Calculated properties

Task: estimate the r2SCAN meta-GGA result for 4H-SiC (P63mc) doped with sulfur to 3.0×10²¹ cm⁻³ (6.25% of the silicon sites) (ordered neutral k-site dopants, 4 C neighbors, undoped-host lattice (r2SCAN), site sym. m, w/o SOC) (remark: not checked against measurements).
Answer: conduction band edge shift ΔE_c on doping (lowest split level) -0.278 eV, Bloch spectral weight of the lowest-lying level of the split CB edge 24 %, doping-induced shift of the second-lowest level of the split conduction band edge -0.111 eV, Bloch spectral weight of the next-to-lowest level of the split CB edge 19 %, energy shift due to doping of the third-lowest-lying level of the split conduction band bottom -0.060 eV and weight of the third-lowest level split from the CBM 25 %